Dy7InI8Cl16 (space group P2) was studied in HSE06 (remark: 4f levels left out), where its calculated band gap equals 3.5 eV.

Mg2RhTe3 (space group P63/mmc) was studied in r²SCAN, where its bulk modulus equals 64 GPa.

The (010) face of Hf2TiC2 (hafnium titanium carbide) (space group C2/m) was studied in r²SCAN, where its adsorption energy of whole H2O in r2SCAN equals -0.76 eV.

The (112) face of intermetallic DyAu2Al2 (space group P4/nmm) was studied in r²SCAN, where its adsorption energy of whole NH3 in r2SCAN equals -1.21 eV.

Within HSE06, lanthanum arsenate (LaAsO4) (space group I41/a) is found to have a static dielectric constant of 14.

Within r2SCAN+rVV10, Be3TeSe2 (space group I-4m2) is found to have a volume of 19 Å³/atom.

Ag4In4(TeO4)(SO4)7 (space group Cm) was studied in HSE06, where its calculated band gap with spin-orbit coupling equals 3.53 eV, its density equals 4.08 g/cm³ and its energy above competing phases equals 24 meV/atom.

Within r²SCAN, Li4CoNi2CuSn4 (space group P21/m) is found to have a bulk modulus of 66 GPa.

The (0001) face of Sc2ON (space group P63/mmc) was studied in r²SCAN, where its surface energy equals 1.8 J/m2.

CsY4TaO9 (cesium yttrium tantalum oxide) (space group P21/m) was studied in r2SCAN+rVV10, where its magnetic moment equals 0.0 μB/atom.

calcium scandate (CaSc2O4) (space group Cmcm) was studied in r²SCAN, where its density equals 3.89 g/cm³, its energy above competing phases equals 16 meV/atom and its cohesive energy equals 6.74 eV/atom. As measured, CaSc2O4 (Pnma) has a density of 3.89 g/cm³.

Interstitial H in rock-salt ScN (space group Fm-3m) was studied in r²SCAN (remark: may include the filling of a band), where its binding energy of one added H atom equals -1.06 eV.